DFT results

Ge$_2$Sn$_3$ in C2/m, #12, neutral Ge on the Sn site (next to 3 Ge and 1 Sn), Sn-rich case, periodic cell with 30 atoms; DFT-LDA (remark: doubtful: it includes the strain energy of another functional's geometry); E$_{form}$: 0.20 eV
Sn$_3$SSe$_5$, neutral Se vacancy (site 2 of 5) in a sheet, 27-atom supercell, elemental reference states; DFT (PBEsol) (remark: doubtful); E$_{form}$: 1.34 eV
NaH$_6$TeO$_6$F in R3, #146, neutral interstitial H, 30-atom supercell, elemental reference states; SevenNet-0+D3(BJ) (machine-learned potential); E$_{form}$: -0.44 eV
PbSiGe2 in P3m1, neutral Si-on-Ge antisite (next to 3 Ge and 1 Pb), 32-atom cell, from the pure elements; DFT (PBEsol) (remark: doubtful); E$_{form}$: 0.22 eV
Ga2AlAs3 in Imm2, neutral Ga vacancy, 30-atom cell, from the pure elements; PET-OMat-S (machine-learned potential); E$_{form}$: 3.30 eV
B2 IrAl, neutral Al vacancy, Al-rich case, periodic cell with 32 atoms; optB88-vdW (remark: doubtful: it includes the strain energy of another functional's geometry); E$_{form}$: 1.62 eV
SiO$_2$ in Pna2$_1$, #33, neutral O vacancy (site 1 of 2), O-rich case, periodic cell with 24 atoms; MACE-MPA-0+D3(BJ) (machine-learned potential); E$_{form}$: 5.60 eV
WMoTe4 in P-6m2, neutral Te vacancy (next to 3 Mo), 24-atom cell, from the pure elements; rev-vdW-DF2; E$_{form}$: 2.89 eV
HfTaC$_2$ in R$\bar{3}$m, #166, neutral Ta on the Hf site, 32-atom supercell, elemental reference states; PET-MAD-S 1.6 (machine-learned potential); E$_{form}$: 0.78 eV
TaRuN in P4/nmm, #129, neutral Ta vacancy, 24-atom supercell, elemental reference states; PET-OMAD-S (machine-learned potential); E$_{form}$: 1.87 eV
W$_2$SSe$_3$ in P3m1, #156, neutral S vacancy, 24-atom supercell, elemental reference states; DFT-LDA (remark: doubtful: it includes the strain energy of another functional's geometry); E$_{form}$: 4.40 eV
AlF3 in Pm-3m, neutral H interstitial, 32-atom cell, Al-rich; DFT-LDA; E$_{form}$: 2.19 eV
TiSi in Cmmm, #65, neutral Ti vacancy, Si-rich case, periodic cell with 32 atoms; PET-OMat-S (machine-learned potential); E$_{form}$: 0.40 eV
Hf2ZrS4Se2 in C2/m, neutral Se-on-Hf antisite, 27-atom cell, from the pure elements; r²SCAN+D3(BJ); E$_{form}$: 6.06 eV
TiAl$_3$ in Cmmm, #65, neutral Ti vacancy, Ti-rich case, periodic cell with 36 atoms; DFT (r2SCAN); E$_{form}$: 1.78 eV
Ti$_2$PtNiSi$_2$ in Pmc2$_1$, #26, neutral Si vacancy (site 2 of 2), 24-atom supercell, elemental reference states; DFT (PBE); E$_{form}$: 3.09 eV
Zn$_2$SnGeO$_6$ in R3, #146, neutral Ge vacancy, 40-atom supercell, elemental reference states; PET-OMat-S+D3(BJ) (machine-learned potential); E$_{form}$: 10.00 eV
InGaZnO$_4$ in R3m, #160, neutral In on the Ga site, 28-atom supercell, elemental reference states; SevenNet-l3i5 (machine-learned potential); E$_{form}$: 1.22 eV
InGa$_2$AlO$_6$ in R3, #146, neutral In vacancy, 40-atom supercell, elemental reference states; DFT (PBEsol) (remark: doubtful: it includes the strain energy of another functional's geometry); E$_{form}$: 8.44 eV
In$_2$Ga$_5$As$_7$ in P1, #1, neutral As on the Ga site (site 3 of 5), 28-atom supercell, elemental reference states; DFT-LDA (remark: doubtful: it includes the strain energy of another functional's geometry); E$_{form}$: 1.61 eV
Y$_2$ScAlN$_4$ in R3m, #160, neutral N vacancy (site 1 of 8), 48-atom supercell, elemental reference states; PET-OMat-S (machine-learned potential); E$_{form}$: 3.49 eV
RbNaH$_2$O$_2$ in Pm, #6, neutral F at an interstitial site, biaxially strained by +1% in the (001) plane (ordered-cell indices), supercell of 36 atoms, chemical potentials of the pure elements; DFT-LDA (remark: doubtful: it includes the strain energy of another functional's geometry); E$_{form}$: -2.27 eV
WMoSe$_4$ in P$\bar{6}$m2, #187, neutral interstitial Se, 24-atom supercell, elemental reference states; optB88-vdW (remark: doubtful: it includes the strain energy of another functional's geometry); E$_{form}$: 4.02 eV
Mo$_4$S$_5$Se$_3$ in P3m1, #156, neutral Se on the S site (site 4 of 5), 36-atom supercell, elemental reference states; SevenNet-0 (machine-learned potential) (remark: doubtful: it includes the strain energy of another functional's geometry); E$_{form}$: 0.38 eV
Be in P6$_3$/mmc, #194, neutral vacancy, 72-atom supercell, elemental reference states; DFT (PBEsol) (remark: doubtful); E$_{form}$: 0.97 eV; vs measured: Be (hcp, P63/mmc): vacancy formation energy 0.86 eV
Al$_2$NP in P3m1, #156, neutral O at an interstitial site, biaxially strained by -2% in the (0001) plane (ordered-cell indices), supercell of 36 atoms, chemical potentials of the pure elements; SevenNet-l3i5 (machine-learned potential); E$_{form}$: -2.13 eV
TaWMo$_2$Si$_8$ in Pmmm, #47, neutral Ta on the Si site (next to 4 Mo, 5 Si and 1 Ta), 24-atom supercell, elemental reference states; DFT (PBEsol); E$_{form}$: 2.56 eV
GeSi$_7$ in Pm, #6, neutral Ge on the Si site (site 1 of 7), Ge-rich case, periodic cell with 32 atoms; DFT (r2SCAN); E$_{form}$: 0.05 eV
InGaAsSb in R3m, #160, neutral In vacancy, 28-atom supercell, elemental reference states; DFT (PBEsol); E$_{form}$: 2.97 eV
Ca$_3$PbF$_8$ in Pm$\bar{3}$m, #221, neutral Pb on the Ca site, 24-atom supercell, elemental reference states; DFT (PBE); E$_{form}$: 4.78 eV
Mg$_2$Si in Fm$\bar{3}$m, #225, neutral interstitial Si, Si-rich case, periodic cell with 24 atoms; PET-OMat-S (machine-learned potential); E$_{form}$: 1.94 eV
SnGe$_7$ in P$\bar{4}$3m, #215, neutral Sn vacancy, Ge-rich case, periodic cell with 32 atoms; DFT (PBE); E$_{form}$: 2.50 eV